{"compound": "clean Si(100)-p(2×2) buckled-dimer surface after addition of 0.8 HF per nm²", "system": "recoil ejection of F from the surface, 1.18 nm² slab at 0 K, outermost F with 1 bond to substrate Si, launched at 6.822 eV along the outward normal, single run", "method": "r2SCAN molecular dynamics", "magnetisation integrated within the F's atomic spheres at t = 6.76 fs [μ_B]": 0.00, "magnetisation integrated within the F's atomic spheres at t = 14.83 fs [μ_B]": 0.00, "magnetisation integrated within the F's atomic spheres at t = 23.83 fs [μ_B]": 0.00, "magnetisation integrated within the F's atomic spheres at t = 35.83 fs [μ_B]": 0.42, "magnetisation integrated within the F's atomic spheres at t = 49.33 fs [μ_B]": 0.48}